gas-phase dissociation InMe(NH3) → InMe + NH3 by PBE0-D3(BJ)//ωB97X-D3(BJ) (remark: not checked against measurements) => bond dissociation energy at 0 K 0.34 eV
gas-phase dissociation MgCl(SMe) → Mg(SMe) + Cl by CCSD(T)//ωB97X-D3(BJ) (remark: not checked against measurements) => bond dissociation energy at 0 K 4.78 eV
cleavage of the GeCl3–NC4H8 bond in gas-phase GeCl3(NC4H8), ligand: pyrrolidino by ωB97M-V//ωB97X-D3(BJ) (remark: not checked against measurements) => bond dissociation energy at 0 K 3.03 eV
gas-phase dissociation Ru(Me-amd)(CO)2 → Ru(CO)2 + Me-amd, Me-amd: N,N'-dimethylacetamidinato by ωB97M-V//ωB97X-D3(BJ) (remark: not checked against measurements) => bond dissociation energy at 0 K 4.01 eV
the gas-phase dissociation AuF3 → AuF2 + F by PBE0-D3(BJ)//ωB97X-D3(BJ) (remark: not checked against measurements) => bond dissociation energy at 0 K 1.69 eV
the gas-phase dissociation EtOH → OEt + H, parent molecule: ethanol by B2GP-PLYP-D3(BJ)//ωB97X-D3(BJ) (remark: not checked against measurements; a structure keeps a stray imaginary mode) => bond dissociation energy at 0 K 4.31 eV
the gas-phase dissociation MoOF2 → MoF2 + O by PBE0-D3(BJ)//ωB97X-D3(BJ) (remark: not checked against measurements) => bond dissociation energy at 0 K 6.55 eV
the gas-phase dissociation NbCl4(SMe) → NbCl3(SMe) + Cl by r2SCAN-D4//ωB97X-D3(BJ) (remark: not checked against measurements) => bond dissociation energy at 0 K 3.11 eV